According to hybrid DFT (HSE06), Cs2SiAs2 (Ibam, orthorhombic) has a calculated min. direct gap of 2.11 eV. According to DFT (r2SCAN), Y2PdSi3 (P6/mmm) has an average volume per atom of 19 Å^3/atom.